Computed values

| Formula | Space group | System | Method | E_f [eV atom⁻¹] |
|---|---|---|---|---|
| AgCdGaTe3 | I-42d | - | r²SCAN+rVV10 | -0.36 |
| Hf4CoAg | F-43m | - | r²SCAN | -0.12 |
| Cu2HgSnTeS3 | Cm | - | r²SCAN | -0.31 |
| Sr5O4 | I4/m | - | r²SCAN | -2.56 |
| Gd2Mg3Cd | P63/mmc | - | r²SCAN | -0.20 |
| thulium aluminum garnet (Tm3Al5O12) | - | - | r²SCAN | -3.62 |
| hexagonal CsMnF3 | P63/mmc | - | r²SCAN+U | -3.02 |
| LaTe2 | C2/m | - | r²SCAN | -1.54 |
| As2Se5 | Fdd2 | - | r²SCAN | -0.07 |
| ZrTa2N | P4/nmm | - | r²SCAN | -0.97 |
| Rb2Ga2Se3 | C2/m | - | r²SCAN+rVV10 | -1.07 |
| Mn2Sb3O6Cl | P2/c | - | r²SCAN+U+rVV10 | -1.67 |
| Y7ScCr8Te8O48 | P-1 | - | r²SCAN+U | -2.40 |
| Ga9As8N | P1 | - | HSE | -0.37 |
| Na2HgSiTe4 | C2 | no spin | r²SCAN+rVV10 | -0.50 |
| Ba3Co2O7 | Ccce | - | r²SCAN | -2.09 |
| Sc5SbS4 | Immm | - | r²SCAN | -1.84 |
| CuAlP2S6 | R3 | - | HSE06+D3 | -0.55 |
| Ba5Nb2O10 | Cmc21 | - | HSE | -2.91 |
| HfNi6Si4 | R-3m | - | r²SCAN | -0.55 |
| AlB2-type YB2 | - | - | r²SCAN | -0.63 |
| Ca4HfTiO8 | Pnnm | - | HSE | -3.24 |
| Cd15TcO8Te8 | C2 | - | r²SCAN | -0.72 |
| Y3VO6 | R-3 | - | r²SCAN | -3.56 |